Computed values

* orthorhombic K2CdGe (Cmcm, orthorhombic), at 1 GPa: DFT-HSE06 calculated smallest direct gap 0.706 eV
* tetragonal ZrGeO4 (P4/nbm, tetragonal), ε_biax = +2% in the (001) plane, all other strains zero: GW (G₀W₀@r2SCAN) calculated smallest direct gap 5.214 eV